a-In–Ga–Zn–O with cation ratio In:Ga:Zn = 2:1:3, O atom (bonded to 4 Zn; 3.68 Å from the defect) at an O vacancy holding two H (charge +2; as one H on metal and a hydroxyl; the missing O was bonded to 4 In; nearest metals In at 2.2 Å, In at 2.2 Å, In at 2.5 Å, Zn at 3.0 Å and In at 3.1 Å)
functional: DFT-r2SCAN
remark: such values missed their lab check; a learned potential made the glass; includes a lasting rearrangement of the glass
¹⁷O quadrupole coupling C_Q (eQV_zz/h): 2.78 MHz
EFG asymmetry parameter η: 0.69

amorphous oxide of In and Ga in the atomic ratio 2:1, O atom (bonded to 2 In and 2 Ga; 3.95 Å from the defect) at interstitial H (charge +1; as a hydroxyl; nearest metals Ga at 2.5 Å, In at 2.7 Å, In at 2.8 Å, Ga at 3.1 Å and In at 3.1 Å)
functional: DFT-r2SCAN
remark: such values missed their lab check; a learned potential made the glass; includes a lasting rearrangement of the glass
¹⁷O quadrupole coupling C_Q (eQV_zz/h): 1.38 MHz
EFG asymmetry parameter η: 0.67

a-In–Ga–Zn–O with cation ratio In:Ga:Zn = 5:1:6, O atom (neighbours Zn at 1.92 Å (which has 4 O), Zn at 1.96 Å (4 O), Zn at 2.08 Å (3 O), In at 2.16 Å (6 O); 2.92 Å from the defect) at an O vacancy holding one H (charge -1; as H on metal; the missing O was bonded to 1 In, 1 Ga and 2 Zn; nearest metals Ga at 1.5 Å, Zn at 1.9 Å, In at 2.0 Å, Zn at 2.7 Å and Zn at 2.8 Å)
functional: LAK on r2SCAN geometries
remark: such values missed their lab check; a learned potential made the glass; it may ionize in a larger cell; metals trap two of the electrons, and in HSE06 such forms are almost never as stable as charge +1
¹⁷O quadrupole coupling C_Q (eQV_zz/h): -1.87 MHz
EFG asymmetry parameter η: 0.74

amorphous oxide of In and Ga in the atomic ratio 1:1, O atom (bonded to 2 In and 1 Ga; 2.90 Å from the defect) at interstitial H (charge -1; as H on metal; nearest metals In at 1.8 Å, In at 2.1 Å, Ga at 2.7 Å, In at 3.2 Å and Ga at 3.4 Å)
functional: HSE06 on r2SCAN geometries
remark: such values missed their lab check; a learned potential made the glass; usually not the lowest form at this charge; includes a lasting rearrangement of the glass
¹⁷O quadrupole coupling C_Q (eQV_zz/h): 5.07 MHz

amorphous Ga-Zn oxide (Ga:Zn = 2:1), O atom (bonded to 3 Ga at 1.81 to 1.92 Å), defect-free, quenched sample 8
functional: r2SCAN with semicore states
remark: such values missed their lab check; a learned potential made the glass
¹⁷O quadrupole coupling C_Q (eQV_zz/h): 5.96 MHz

amorphous In-Ga-Zn oxide (In:Ga:Zn = 1:4:1), O atom (neighbours Ga at 1.89 Å (which has 4 O), Ga at 1.93 Å (4 O), Ga at 1.95 Å (4 O); 2.32 Å from the defect) at an O vacancy with one H 2.5 Å away (charge +1; as H on metal; the missing O was bonded to 3 Ga; the metals nearest to the vacant site are Ga at 1.8 Å, Ga at 2.2 Å, Ga at 2.3 Å, Zn at 2.8 Å and Ga at 3.1 Å)
functional: LAK on r2SCAN geometries
remark: such values missed their lab check; a learned potential made the glass
¹⁷O quadrupole coupling C_Q (eQV_zz/h): 6.39 MHz
EFG asymmetry parameter η: 0.14

amorphous In-Ga-Zn oxide (In:Ga:Zn = 1:1:2), O atom (bonded to 1 In and 2 Zn; 3.01 Å from the defect) at interstitial H (charge -1; as H on metal; nearest metals Zn at 1.6 Å, Ga at 1.7 Å, Ga at 3.5 Å, In at 3.5 Å and In at 3.6 Å)
functional: DFT-r2SCAN
remark: such values missed their lab check; a learned potential made the glass; usually not the lowest form at this charge
¹⁷O quadrupole coupling C_Q (eQV_zz/h): 4.24 MHz
EFG asymmetry parameter η: 0.79

amorphous InGaZnO₄ (a-InGaZnO₄), O atom (bonded to 2 In, 1 Ga and 1 Zn; 3.46 Å from the defect) at an O vacancy (charge +2; the missing O was bonded to 1 In, 1 Ga and 2 Zn; nearest metals Zn at 1.9 Å, Ga at 2.0 Å, Zn at 2.4 Å, In at 2.5 Å and Ga at 3.2 Å)
functional: HSE06 on r2SCAN geometries
remark: such values missed their lab check; a learned potential made the glass
¹⁷O quadrupole coupling C_Q (eQV_zz/h): -1.47 MHz

amorphous oxide of In and Ga in the atomic ratio 1:5, O atom (bonded to 3 Ga; 2.88 Å from the defect) at an O vacancy with two H 4.0 and 5.8 Å away (charge +2; as one H on metal and a hydroxyl; the missing O was bonded to 3 Ga; the metals nearest to the vacant site are Ga at 2.1 Å, Ga at 2.2 Å, Ga at 2.6 Å, Ga at 2.8 Å and Ga at 3.0 Å)
functional: LAK on r2SCAN geometries
remark: such values missed their lab check; a learned potential made the glass; includes a lasting rearrangement of the glass
¹⁷O quadrupole coupling C_Q (eQV_zz/h): 6.38 MHz

a-In–Ga–Zn–O with cation ratio In:Ga:Zn = 2:3:1, O atom (bonded to 2 In and 1 Ga; 3.39 Å from the defect) at an O vacancy (charge +2; the missing O was bonded to 1 In and 2 Ga; nearest metals In at 1.9 Å, Ga at 2.5 Å, Ga at 2.6 Å, Ga at 3.0 Å and Ga at 3.3 Å)
functional: LAK on r2SCAN geometries
remark: such values missed their lab check; a learned potential made the glass
¹⁷O quadrupole coupling C_Q (eQV_zz/h): 5.41 MHz

amorphous oxide of Ga and Zn in the atomic ratio 1:1, O atom (bonded to 1 Ga and 2 Zn at 1.81 to 1.98 Å) (the higher in coupling of 2 such), defect-free, quenched sample 5
functional: r2SCAN with semicore states
remark: such values missed their lab check; a learned potential made the glass
¹⁷O quadrupole coupling C_Q (eQV_zz/h): 5.26 MHz

a-In–Ga–Zn–O with cation ratio In:Ga:Zn = 4:1:1, O atom (bonded to 1 In and 2 Zn; 2.92 Å from the defect) at an O vacancy (charge +2; the missing O was bonded to 2 In and 1 Ga; nearest metals In at 2.3 Å, Ga at 2.6 Å, In at 2.8 Å, Zn at 3.0 Å and In at 3.8 Å)
functional: HSE06 on r2SCAN geometries
remark: such values missed their lab check; a learned potential made the glass
¹⁷O quadrupole coupling C_Q (eQV_zz/h): 5.02 MHz

amorphous In-Zn oxide (In:Zn = 1:2), O atom (bonded to 2 In and 2 Zn; 3.14 Å from the defect) at an O vacancy (charge +2; the missing O was bonded to 2 In and 2 Zn; nearest metals In at 2.4 Å, In at 2.4 Å, Zn at 2.5 Å, Zn at 2.5 Å and Zn at 2.8 Å)
functional: DFT-r2SCAN
remark: such values missed their lab check; a learned potential made the glass; includes a lasting rearrangement of the glass
¹⁷O quadrupole coupling C_Q (eQV_zz/h): 2.79 MHz
EFG asymmetry parameter η: 0.43

amorphous oxide of In and Zn in the atomic ratio 1:3, O atom (bonded to 2 In and 2 Zn; 3.91 Å from the defect) at an O vacancy holding one H (charge -1; as H on metal; the missing O was bonded to 1 In and 3 Zn; nearest metals Zn at 1.5 Å, Zn at 1.9 Å, In at 2.2 Å, Zn at 2.7 Å and Zn at 2.9 Å)
functional: DFT-r2SCAN
remark: such values missed their lab check; a learned potential made the glass; it may ionize in a larger cell; metals trap two of the electrons, and in HSE06 such forms are almost never as stable as charge +1
¹⁷O quadrupole coupling C_Q (eQV_zz/h): -2.15 MHz
EFG asymmetry parameter η: 0.24

amorphous oxide of In and Ga in the atomic ratio 3:1, O atom (bonded to 4 In; 2.80 Å from the defect) at an O vacancy holding one H (charge +1; as H on metal; the missing O was bonded to 3 In and 1 Ga; nearest metals In at 2.1 Å, Ga at 2.2 Å, In at 2.2 Å, In at 2.5 Å and In at 3.4 Å)
functional: HSE06 on r2SCAN geometries
remark: such values missed their lab check; a learned potential made the glass
¹⁷O quadrupole coupling C_Q (eQV_zz/h): 2.40 MHz

amorphous Ga-Zn oxide (Ga:Zn = 1:5), O atom (bonded to 3 Zn; 3.91 Å from the defect) at interstitial H (charge -1; as a hydroxyl; nearest metals Zn at 2.4 Å, Zn at 2.5 Å, Zn at 2.5 Å, Zn at 2.8 Å and Zn at 3.1 Å)
functional: HSE06 on r2SCAN geometries
remark: such values missed their lab check; a learned potential made the glass; it may ionize in a larger cell; metals trap two of the electrons, and in HSE06 such forms are almost never as stable as charge +1
¹⁷O quadrupole coupling C_Q (eQV_zz/h): 4.83 MHz

amorphous oxide of In and Zn in the atomic ratio 2:1, O atom (bonded to 3 In and 1 Zn; 1.65 Å from the defect) at interstitial H (charge -1; as a hydroxyl; nearest metals In at 2.4 Å, In at 2.5 Å, Zn at 2.6 Å, In at 2.7 Å and In at 2.8 Å)
functional: LAK on r2SCAN geometries
remark: such values missed their lab check; a learned potential made the glass; it may ionize in a larger cell; metals trap two of the electrons, and in HSE06 such forms are almost never as stable as charge +1; includes a lasting rearrangement of the glass
¹⁷O quadrupole coupling C_Q (eQV_zz/h): -2.57 MHz

a-In–Ga–Zn–O with cation ratio In:Ga:Zn = 3:2:1, O atom (bonded to 2 In, 1 Ga and 1 Zn; 3.05 Å from the defect) at an O vacancy holding one H (charge +1; as H on metal; the missing O was bonded to 1 In and 2 Ga; nearest metals Ga at 1.7 Å, Ga at 2.1 Å, In at 2.5 Å, Ga at 3.0 Å and Zn at 3.6 Å)
functional: LAK on r2SCAN geometries
remark: such values missed their lab check; a learned potential made the glass; the sign means little, as η is near 1
¹⁷O quadrupole coupling C_Q (eQV_zz/h): -1.84 MHz

a-In–Ga–Zn–O with cation ratio In:Ga:Zn = 2:1:1, O atom (bonded to 1 Ga and 2 Zn; to 2 Ga and 2 Zn without the defect; 2.79 Å from the defect) at an O vacancy (charge 0; the missing O was bonded to 1 In, 2 Ga and 1 Zn; nearest metals Ga at 1.6 Å, Ga at 1.6 Å, In at 2.2 Å, Zn at 2.4 Å and In at 3.7 Å)
functional: HSE06 on r2SCAN geometries
remark: such values missed their lab check; a learned potential made the glass
¹⁷O quadrupole coupling C_Q (eQV_zz/h): -3.72 MHz

amorphous oxide of In and Zn in the atomic ratio 5:1, O atom (bonded to 2 In and 2 Zn at 2.03 to 2.25 Å) (the lower in coupling of 2 such), defect-free, quenched sample 5
functional: LAK on r2SCAN geometries
remark: such values missed their lab check; a learned potential made the glass
¹⁷O quadrupole coupling C_Q (eQV_zz/h): 2.07 MHz

amorphous In-Ga-Zn oxide (In:Ga:Zn = 10:1:1), O atom (bonded to 3 In and 1 Ga; 2.79 Å from the defect) at interstitial H (charge -1; as H on metal; nearest metals In at 1.8 Å, Ga at 2.3 Å, In at 2.9 Å, In at 2.9 Å and In at 3.7 Å)
functional: LAK on r2SCAN geometries
remark: such values missed their lab check; a learned potential made the glass; usually not the lowest form at this charge
¹⁷O quadrupole coupling C_Q (eQV_zz/h): 4.81 MHz

amorphous oxide of In and Zn in the atomic ratio 1:1, O atom (bonded to 2 In and 2 Zn; 2.92 Å from the defect) at an O vacancy (charge +2; the missing O was bonded to 2 In and 2 Zn; nearest metals In at 2.2 Å, Zn at 2.3 Å, Zn at 2.5 Å, In at 2.7 Å and Zn at 2.9 Å)
functional: DFT-r2SCAN
remark: such values missed their lab check; a learned potential made the glass; includes a lasting rearrangement of the glass
¹⁷O quadrupole coupling C_Q (eQV_zz/h): -1.97 MHz
EFG asymmetry parameter η: 0.27

a-In–Ga–Zn–O with cation ratio In:Ga:Zn = 5:1:3, O atom (neighbours Zn at 1.92 Å (which has 4 O), In at 2.06 Å (5 O), In at 2.18 Å (5 O), In at 2.59 Å (4 O); 3.6 Å from the defect) at an O vacancy (charge 0; the missing O was bonded to 2 In, 1 Ga and 1 Zn; nearest metals In at 1.7 Å, In at 1.9 Å, Zn at 2.6 Å, Ga at 3.2 Å and Ga at 3.3 Å)
functional: HSE06 on r2SCAN geometries
remark: such values missed their lab check; a learned potential made the glass
¹⁷O quadrupole coupling C_Q (eQV_zz/h): 3.22 MHz
EFG asymmetry parameter η: 0.34

a-In–Ga–Zn–O with cation ratio In:Ga:Zn = 1:3:2, O atom (bonded to 1 In, 1 Ga and 1 Zn at 1.84 to 2.12 Å), defect-free, quenched sample 8
functional: r2SCAN with semicore states
remark: such values missed their lab check; a learned potential made the glass
¹⁷O quadrupole coupling C_Q (eQV_zz/h): 3.79 MHz